Compound; System; Method; Remark; Result
low-density amorphous structure of InGaZnO4 at 4.75 grams per cubic centimetre; "O atom (neighbours Zn at 1.94 Å (which has 4 O), In at 2.03 Å (5 O), In at 2.08 Å (3 O); 3.32 Å from the defect) at interstitial H (charge -1; as H on metal; nearest metals In at 1.7 Å, Zn at 2.8 Å, Ga at 3.6 Å and Ga at 3.8 Å)"; LAK ΔSCF on r²SCAN geometries; "not checked against measurements; a learned potential made the glass; usually not the lowest form at this charge; without the cell's charged background, about 0.2 eV higher per unit of positive charge"; O 1s XPS binding energy shift vs. the mean over O atoms in the defect-free film -0.59 eV
α-quartz SiO2(0001) with a geminal silanol density of 9.7 × 10^14 OH/cm²; etch step (*O)2SiF2 + HF(g) + HF(g) → (*O)SiF3 + *OH + HF(g) (HF breaking the Si-O back bond, with a second HF as the proton's relay), 1.44 nm^2 surface supercell; r²SCAN+rVV10; the saddle covers only a later part of the step; "zero-point correction to the activation barrier from the adsorbed state 0.00 eV; zero-point contribution to the energy of the transition state above the separated reactants 0.17 eV"